Computed values

[r2SCAN ΔSCF on r2SCAN+rVV10 geometries] hydroxylated m-HfO2(-111) slab with 2.3 singly coordinated and 2.3 bridge-bonded OH groups per nm² of surface, In atom (in C2H6In; bonded to 2 C, and to 2 O of the surface) of the adsorbed product of the step O-H* + InMe3 → O-InMe2* + CH4, coverage 0.76 per nm² (remark: not checked against measurements; the product may have lower forms): ΔCEBE(In 3d5/2) relative to In bonded to 3 C in gas-phase InMe3 = -0.91 eV, In 3d5/2 core-level shift, initial-state term, relative to In with 3 C neighbors in gaseous In(CH3)3 = 0.18 eV, screening contribution to the In 3d5/2 binding-energy shift relative to gas-phase TMIn (In bonded to 3 C) = -1.09 eV
[PBEsol ΔSCF on r2SCAN+rVV10 geometries] amorphous InGaZnO4 with 6.9 OH per nm², In atom (bonded to 3 C, and to O of the surface) of intact adsorbed (3-dimethylaminopropyl)dimethylindium, coverage 0.86 per nm² (remark: its lab check passed, but had no case like this; one small patch, and a learned potential made the glass; the surface is metastable, as it has a lower form; partly dissociated, with a bond stretched by over 18%; a bond of the surface opens): In 3d5/2 CLS relative to the substrate component = -0.32 eV